## rhombohedral Ga2O3(01-12) on Ba3P2O8(0001)
r2SCAN+rVV10 results
work of separation: 0.764 J/m²
shortest distance across: 1.91 Å
interface dipole: 2.19 eV

## CrO2(101) on Ti5Se4(110)
r2SCAN+rVV10 results
work of separation: 2.70 J/m²
shortest distance across: 1.76 Å
contact potential: 2.39 eV

## In2Ge2O7(110) on NaYS2(0001)
r2SCAN+rVV10 results
work of separation: 0.494 J/m²
shortest distance across: 2.21 Å
interface dipole: 1.87 eV

## Sn(100) on Zr-ended CaZrO3(010) (orthorhombic perovskite structure)
r2SCAN+rVV10 results
remark: this method failed a lab check: a work of adhesion's change between two substrates
work of separation: 0.700 J/m²
work of adhesion (at most twice the metal's surface energy): 0.697 J/m²
contact angle: 80.0 degrees

## Cu2GeSe3(010) on SrNb2O6(010), fit 2
r2SCAN+rVV10 results
work of separation: 0.623 J/m²
shortest distance across: 1.83 Å
interface dipole: 0.344 eV

## TiN(100) on Cs2PbCl6(100)
r2SCAN+rVV10 results
remark: this method failed a lab check: work of separation
work of separation: 0.536 J/m²

## GaF3(10-14) on KTaO3(110)
r2SCAN+rVV10 results
work of separation: 1.89 J/m²
shortest distance across: 1.83 Å
interface dipole: 2.64 eV

## Ba2OTe(001) on Si3Ge(110) [diamond structure (100)]
r2SCAN+rVV10 results
work of separation: 0.387 J/m²
shortest distance across: 2.72 Å
interface dipole: -1.88 eV

## Im-3m Fe(110) on Pnnm OsSb2(010)
r2SCAN+rVV10 results
remark: this method failed a lab check: work of separation
work of separation: 2.56 J/m²

## BeO2H2(001) on Ba2PdF6(100)
r2SCAN+rVV10 results
work of separation: 1.60 J/m²
shortest distance across: 1.58 Å
interface dipole: 0.247 eV

## cubic C(100) on Si(100), fit 3
r2SCAN+rVV10 results
work of separation: 5.07 J/m²
shortest distance across: 1.91 Å
interface dipole: 1.89 eV

## WSe2(0001) on Li2O(111)
r2SCAN+rVV10 results
work of separation: 0.361 J/m²
shortest distance across: 3.11 Å
interface dipole: 0.534 eV

## BaGeO3(001) on Sb2Te3(0001)
r2SCAN+rVV10 results
work of separation: 0.279 J/m²
shortest distance across: 3.01 Å
interface dipole: -0.305 eV

## Ru5Si3(010) on Sb(01-15)
r2SCAN+rVV10 results
work of separation: 1.83 J/m²
shortest distance across: 2.50 Å
contact potential: 0.643 eV

## Ba4As2O(001) on ScNbO4(110)
r2SCAN+rVV10 results
work of separation: 1.06 J/m²
shortest distance across: 2.59 Å
interface dipole: -0.340 eV

## cubic ZrO2(110) on MgRh2O4(110)
r2SCAN+rVV10 results
work of separation: 2.30 J/m²
shortest distance across: 1.96 Å
interface dipole: -1.51 eV

## Cu3TaS4(110) on rhombohedral BaTiO3(11-20)
r2SCAN+rVV10 results
work of separation: 0.959 J/m²
shortest distance across: 1.93 Å
interface dipole: 2.38 eV

## Mg(0001) on Tb(0001)
r2SCAN+rVV10 results
work of separation: 1.84 J/m²
shortest distance across: 3.18 Å
contact potential: 0.531 eV

## Pnma SnS(100) on Pm-3m CsPbBr3(110)
r2SCAN+rVV10 results
work of separation: 0.189 J/m²
shortest distance across: 3.42 Å
interface dipole: -0.240 eV

## Pnma ZrPtGe(100) on Im-3m W(110), fit 2
r2SCAN+rVV10 results
work of separation: 3.85 J/m²
shortest distance across: 2.70 Å
contact potential: -2.15 eV

## Fdd2 Sr3As4(110) on F-43m ZnS(100)
r2SCAN+rVV10 results
work of separation: 0.847 J/m²
shortest distance across: 2.34 Å
interface dipole: -1.16 eV

## I4/mmm In(001) on Cmcm VB(010), fit 2
r2SCAN+rVV10 results
work of separation: 3.04 J/m²
shortest distance across: 2.64 Å
contact potential: 0.130 eV

## Ta(110) on FePd(100)
r2SCAN+rVV10 results
work of separation: 4.36 J/m²
shortest distance across: 2.53 Å
contact potential: 1.02 eV

## Sb(0001)/MoN(10−11) interface
r2SCAN+rVV10 results
work of separation: 1.48 J/m²
work of adhesion (at most twice the metal's surface energy): 0.601 J/m²
contact angle: 0 degrees
spacing: 2.28 Å